Simulation summary

crystal  space group  method  remark  energy of mixing ΔE_mix (reference states: Mn2ClI5 and Mn2BrI5, both in space group Amm2) [meV/atom]
Mn4BrClI10  Imm2  rev-vdW-DF2  doubtful: the cell and its end members may not have kept one structure  -0.047